Computed values

Within PBEsol, GaPt₆Ba₂As (R3̄m, #166) is found to have an E_form of -0.64 eV per atom.
GeSiCSn (Pmm2, #25) was studied in MS1 (remark: doubtful: it includes the strain energy of another functional's geometry), where its E_form equals 0.53 eV per atom.